| formula | case | functional | remark | impurity segregation energy with respect to the substitutional position in bulk Si (negative = attractive) [eV] |
|---|---|---|---|---|
| C substituting for Si at the Σ5 (210)[001] symmetric tilt grain boundary in diamond-cubic Si | substituting for Si 1.9 Å from the boundary plane, charge 0, one solute atom per 0.99 nm² | DFT (r2SCAN) | not checked against measurements | -0.23 |